DFT results

compound & space group & case & functional & remark & result \\
\hline
low-cristobalite SiO$_2$(101) carrying 4.9 Si-H moieties per nm² & - & tricarbonyl(trimethylenemethane)ruthenium adsorbed, supercell area 1.63 nm², p$_{gas}$ = 10 Pa & transition-state theory on rev-vdW-DF2//r²SCAN+rVV10 & not checked against measurements & log10 of the equilibrium fractional coverage by the intact molecule, ignoring reactions (250 °C) -10.4 \\
SiMe2(NMe2)2 adsorbed on hydroxylated anatase TiO2(001), with 4.7 terminal OH per nm² & - & coverage 0.78 per nm², reacted: SiC6H19N2 (with H from the surface, unbound) & r²SCAN+rVV10 & not checked against measurements; the real surface's reconstruction is left out; other products may be lower & reactive adsorption energy from the gas (negative if exothermic) -1.42 eV \\
monoclinic (P21/c) HfO2 with Al on 12.5% of the cation sites and compensating vacancies on 3.12% of the O sites & - & stress-free, one quasi-random Hf28Al4O62 cell & r²SCAN+rVV10 & - & monoclinic angle 98.7 degrees; volume per cation site 33.21 Å³ \\
bixbyite In2O3 & Ia-3 & Mo on In's site, charge +3, on the In site with 6 O at 2.13 to 2.23 Å, atom: In with 6 O at 2.13 to 2.42 Å, 3.5 Å from the defect & HSE06 ΔSCF on r²SCAN geometries & such values missed their lab check, which had only other elements & core-level In 3d binding-energy shift (relative to the same site in the perfect crystal) 1.23 eV; core-level In 3d binding-energy shift (relative to the mean over In's sites in the perfect crystal) 1.18 eV \\
indium nitride & P6$_3$mc, no. 186 & Ti solute atom at an In lattice site near the I2 SF on (0001), net charge +1 e & DFT (r2SCAN) & not checked against measurements & segregation energy (on the site nearest the fault plane, negative if bound, from the side of the polar fault on which the guest's energy is lower) 0.143 eV; segregation energy (on the lowest site near the fault, negative if bound, from the side of the polar fault on which the guest's energy is lower) 0.003 eV \\
bare RuAl(110) & - & C atom (in CH3; bonded to 3 H, and to 2 Ru of the surface) of reacted SiMe3F (split into C2H6FSi (on Ru) and CH3 (on Ru)), coverage 1.00 per nm² & PBEsol ΔSCF on r²SCAN+rVV10 geometries & not checked against measurements; other products may be lower & core-level C 1s binding-energy shift (relative to C bonded to 3 H and Si in gaseous SiMe3F, after adding the adsorbate-free surface's work function) -1.38 eV \\
gaseous Al(iPr)2⁻ & - & singlet, anion of: diisopropylaluminium & ωB97X-D3(BJ) & - & zero-point energy 4.998 eV \\
V$_3$GeN & Cmcm, no. 63 & r2SCAN-relaxed structure, a < c < b & LAK & a lower, magnetic state may exist & ballistic conductance per area (across the (111) plane) 0.625 ×10¹⁵ S/m² \\
pair of neutral Al and Ti atoms in vacuum & - & lowest-energy state found, with respect to the isolated atoms & scalar-relativistic CCSD(T) & not checked against measurements & interaction energy (0.45 Å apart) 868.2 eV; interaction energy (0.5 Å apart) 640.0 eV; interaction energy (0.6 Å apart) 376.6 eV; interaction energy (0.7 Å apart) 242.7 eV; interaction energy (0.9 Å apart) 109.8 eV; interaction energy (1 Å apart) 71.42 eV \\
low-density amorphous InGaZnO$_4$ (4.75 g/cm³) & - & O atom (bonded to 1 In, 1 Ga and 1 Zn; 3.28 Å from the defect) at interstitial H (charge +1; as a hydroxyl; nearest metals In at 2.8 Å, In at 2.8 Å, Ga at 2.8 Å, In at 2.9 Å and Ga at 2.9 Å) & DFT (r2SCAN) & not checked against measurements; a learned potential made the glass; without the cell's charged background, about 0.2 eV higher per unit of positive charge; with the core hole its sign may differ & initial-state O 1s binding-energy shift (relative to its element's mean in the defect-free film) 0.18 eV; initial-state O 1s binding-energy shift (relative to the same atom without the defect) 0.10 eV \\
Hf/1H-MoS$_2$ free-standing monolayer with two adjacent top-face S monovacancies (one Hf atom) & - & as adsorbed, incident from above, supercell with 79 atoms in the sheet & HSE06+rVV10 on r²SCAN+rVV10 geometries & - & highest filled level relative to the vacuum (on the atom's side) -5.86 eV; lowest empty level relative to the vacuum (on the atom's side) -4.40 eV \\
gas-phase dissociative ionization e⁻ + EtC≡CEt → CH3CH2CCCH2 + CH3⁺ + 2 e⁻ & - & parent molecule: 3-hexyne & CCSD(T)//ωB97X-D3(BJ) & - & thermochemical threshold energy at 0 K 13.10 eV \\
W (110), bare & - & reaction HfCp2Cl2 → C10H9Cl2Hf* + H* (by C-H scission; HfCp2Cl2 = dichlorobis(cyclopentadienyl)hafnium) at a full inhibitor layer of aniline (bound by aniline → C6H6N* + ½ H2; 2.0 per nm²), supercell area 1.48 nm², p$_{gas}$ = 10 Pa & transition-state theory on rev-vdW-DF2//r²SCAN+rVV10 & not checked against measurements; assumes that the H is carried off; with estimated vibrations & log10 of the net rate per site in s⁻¹, ignoring competing reactions (150 °C) 2.8; log10 of the net rate per site in s⁻¹, ignoring competing reactions (250 °C) 1.9; log10 of the net rate per site in s⁻¹, ignoring competing reactions (350 °C) 1.4 \\
amorphous In-Ga-Zn-O (In:Ga:Zn = 5:1:3) & - & O atom (bonded to 3 In; 3.00 Å from the defect) (the lower in coupling of 2 such) at an O vacancy (charge 0; the missing O was bonded to 3 In and 1 Zn; nearest metals Zn at 1.6 Å, In at 2.0 Å, In at 2.2 Å, In at 2.4 Å and In at 3.6 Å) & DFT (r2SCAN) & such values missed their lab check; a learned potential made the glass; it may ionize in a larger cell & quadrupole coupling C_Q of ¹⁷O 4.06 MHz; field-gradient asymmetry η 0.69 \\
freestanding monolayer 2H-WSe$_2$ with CH at the Se site & - & - & hybrid DFT (HSE06) & a carrier spreads over the cell; such sites, shapes and spins missed their lab check & net spin moment (charge 0) 1 μB \\
gas-phase dissociative electron attachment e⁻ + LaCl2(OMe) → LaCl(OMe) + Cl⁻ & - & - & ωB97M-V//ωB97X-D3(BJ) & not checked against measurements & thermochemical threshold energy at 0 K 1.82 eV \\
amorphous Al$_2$O$_3$ surface at a coverage of 7.2 OH per nm² & - & C atom (bonded to H and 2 O) of intact adsorbed HCOOH, 0.90 nm⁻² coverage & PBEsol ΔSCF on r²SCAN+rVV10 geometries & one small patch, and a learned potential made the glass; the surface is metastable, as it has a lower form; at best metastable, as a reacted form is lower; less sure, as electrons probably drifted into a level that the hole pulls down & core-level C 1s binding energy (from the vacuum level of the adsorbate-free surface, calibrated to one measured line) 294.77 eV \\
tetragonal (P42/nmc) HfO2 with Sr on 6.25% of the cation sites and compensating vacancies on 3.12% of the O sites & - & clamped to the polar phase's (111) plane at -2% biaxial strain, in its own lowest orientation, one quasi-random Hf30Sr2O62 cell & r²SCAN+rVV10 & the tetragonal cell is distorted, and is tetragonal only on average & mean Born effective charge of Sr 2.62 e; mean Born effective charge of Hf 5.17 e; mean Born effective charge of O -2.59 e \\
third intermediate in the aqueous cleavage of the Si-N bond of Si(NH2)2F-NHSiH3 (a cluster model of silicon nitride) by H3PO4 with H3O⁺ & - & 3 further explicit waters, etchant at 1 mol/L, its parts already together, associative path; at this point: adduct & B3LYP-D4/C-PCM & - & Si-N distance (bond to the leaving group) 1.761 Å \\
β-gallium(III) oxide & - & Ni substitutional on Ga, Ga site surrounded by 6 O atoms averaging 2.00 Å away, m$_{tot}$(q = 0) = 1 μB, m$_{tot}$(q = -1) = 2 μB & hybrid DFT (HSE06) & a lower electronic state was found; the host also self-traps holes; such barriers missed their lab check, and real ones can be far lower & Marcus capture barrier (hole capture at charge -1) 0.08 eV \\
AlN (wurtzite), O content 6.25% of anion sites, compensating cation vacancies 2.08% of cation sites & - & (0001) film, ε$_{biaxial}$ = 0%, Al$_{47}$N$_{45}$O$_3$ per cell & DFT-PBEsol & not checked against measurements & lattice constant a 3.114 Å; lattice constant c 4.972 Å \\
clean 2×1-reconstructed Si(001) surface & - & band of the Ge-Si stretch of SiH3 bonded to Ge (mixed with the motion of the slab's own bonds; one mode per cell) at the reacting site after the step SiH4(g) → SiH3* + H* (at neighbouring atoms of two dimers in one row (bare Si and bare Ge)), in-plane cell area of 2.4 nm² & DFT-PBEsol & the product may have lower forms & harmonic wavenumber 342 cm-1 \\
gaseous Ni(tmeda)(SiH3)Cl & - & tmeda: tetramethylethylenediamine & ωB97X-D3(BJ) & - & dipole moment 9.54 D \\
the aqueous half-reaction [CrO2F2(OH)]⁻ + H2O + 3 H⁺ + 3 e⁻ ⇌ [CrF2(OH)2(H2O)2]⁻ & - & - & LC-ωPBE-D3(BJ)/SMD//B3LYP-D4 with no outer waters & the same calculation in ωB97M-V/SMD missed its lab check; the method's mean absolute error on like measurements is 0.44 V & standard reduction potential vs SHE 1.51 V \\